{"formula": "Ti3Rh2IrGa3", "sg": "P-62m", "xc": "r2SCAN", "volume [Å³ per atom]": 14.9}
{"formula": "MnRh4Al3", "sg": "Pmmm", "xc": "r2SCAN", "mean Bader basin volume (Mn) [Å³]": 10.0, "mean Bader basin volume (Rh) [Å³]": 20.4, "mean Bader basin volume (Al) [Å³]": 5.2}
{"formula": "La6RhIr2N", "sg": "R3", "xc": "r2SCAN", "permittivity at 633 nm (ε1)": 6.0, "permittivity at 633 nm (ε2)": 13}
{"formula": "Na2CdUS4", "sg": "P2/m", "xc": "HSE06", "calculated least direct gap [eV]": 2.65}